First-principles data

interstitial C near the interface of HfO2/SiO2 on Si(001) (model 2), 0.1 Å into the amorphous SiO2 from interface 3, the second interface of SiO2 with HfO2, bonded to 2 O + 1 Si at charge +2, bonded to 1 Hf + 1 O + 1 Si at charge -1 / TASK (remark: one site in one model; one charge is only metastable; includes a wider rearrangement of the stack; not converged with the cell's size; the same calculation in HSE06 missed its lab check) / defect level (+1/0) above E<sub>V</sub> of silicon: -0.22 eV
nitrogen vacancy with added oxygen near the interface between Si<sub>2</sub>N<sub>2</sub>O and (001) silicon, 0.2 Å into the Si from interface 1 / HSE06 (remark: one site in one model; this method missed its lab check) / defect level (+1/0) above E<sub>V</sub> of silicon: 0.72 eV
Hf_Si near the HfO<sub>2</sub>/Si(001) interface, 8.1 Å into the Si from interface 2, the lower (001) face of Si against HfO2, at a site bonded to 4 Si / HISS (remark: one site in one model; one charge is only metastable; includes a wider rearrangement of the stack; its depth differs with its charge) / defect level (+1/0) above E<sub>V</sub> of silicon: -0.30 eV
vacant O site near the interface of the Hf<sub>0.5</sub>Zr<sub>0.5</sub>O<sub>2</sub>/SiO<sub>2</sub> stack on the (001) face of Si, 3.6 Å into the amorphous Hf0.5Zr0.5O2 from interface 2, the first interface of SiO2 with Hf0.5Zr0.5O2, at a site bonded to 1 Hf + 3 Zr / TASK (remark: one site in one model; a metastable level in HSE06; a nearby site is lower; a lower state of another sort isn't counted; the same calculation in HSE06 missed its lab check) / defect level (+1/0) above E<sub>V</sub> of silicon: 0.44 eV